First-principles data

DFT-r2SCAN predicts that Fe6Ga (No. 166) has a L* of 78, an a* of 1, a CIE b* of 4 and a C* of 4.
DFT-r2SCAN gives HfRuPdGa (No. 119) a L* of 75, an a* of -1, a CIE b* of 2 and a C* of 2.
DFT-r2SCAN gives RhIn2Sn (Cmcm) a L* of 82, an a* of -2, a CIE b* of 2 and a C* of 3.
DFT-r2SCAN predicts that Ca2InSi2 (No. 65) has a L* of 73, an a* of 7, a CIE b* of -2 and a C* of 8.
DFT-r2SCAN gives Sr2Pt5Si4 (No. 69) a L* of 74, an a* of 1, a CIE b* of 7 and a C* of 7.
DFT-r2SCAN gives Sc2ZrCu9 (No. 166) a L* of 80, an a* of 0.00, a CIE b* of 11 and a C* of 11.
r2SCAN+rVV10 predicts that La6SiP2S3 (No. 12) has a L* of 56, an a* of -2, a CIE b* of -8 and a C* of 8.
DFT-r2SCAN gives Y2NiRhAl (No. 44) a L* of 76, an a* of 3, a CIE b* of 0.00 and a C* of 3.
DFT-r2SCAN gives Ag2ZnBi (No. 123) a L* of 88, an a* of -1, a CIE b* of -3 and a C* of 3.
DFT-r2SCAN gives InNbS2 (No. 194) a L* of 70, an a* of -5, a CIE b* of -6 and a C* of 8.
DFT-r2SCAN gives NiIr5Ga6 (No. 10) a L* of 75, an a* of 2, a CIE b* of 4 and a C* of 5.
DFT-r2SCAN gives YPd3S4 (Pm-3n) a L* of 69, an a* of 4, a CIE b* of 2 and a C* of 5.
DFT-r2SCAN predicts that Sr2Ru2Ge2C (No. 12) has a L* of 71, an a* of 1, a CIE b* of -1 and a C* of 1.
DFT-r2SCAN predicts that La3Cu4Ge4 (Immm) has a L* of 75, an a* of 0.00, a CIE b* of -2 and a C* of 2.
DFT-r2SCAN predicts that CaPdAl3 (No. 107) has a L* of 83, an a* of 5, a CIE b* of 11 and a C* of 12.
DFT-r2SCAN gives SrIrPdGaSn (No. 129) a L* of 81, an a* of -2, a CIE b* of 10 and a C* of 10.
DFT-r2SCAN gives ordered Ba1.5Sr1.5Ag2 (No. 38) a L* of 79, an a* of 5, a CIE b* of 6 and a C* of 8.
DFT-r2SCAN gives Zr4Au3 (I4/mmm) a L* of 78, an a* of 1, a CIE b* of -3 and a C* of 4.
DFT-r2SCAN gives CeMnAl2 (No. 63) a L* of 77, an a* of 0.00, a CIE b* of 2 and a C* of 2.
DFT-r2SCAN gives ordered Ba0.5Ca0.5Pd5 (No. 47) a L* of 81, an a* of 2, a CIE b* of 2 and a C* of 3.
r2SCAN+rVV10 predicts that Y6Ge2SiTe3 (C2/m) has a L* of 66, an a* of 2, a CIE b* of 3 and a C* of 4.
r2SCAN+rVV10 gives Y3SiTe2 (Immm) a L* of 65, an a* of -1, a CIE b* of 3 and a C* of 3.
DFT-r2SCAN gives Hf2MnAg (No. 123) a L* of 76, an a* of -2, a CIE b* of 0.00 and a C* of 2.
DFT-r2SCAN gives Ca2Al (No. 62) a L* of 82, an a* of -4, a CIE b* of 1 and a C* of 4.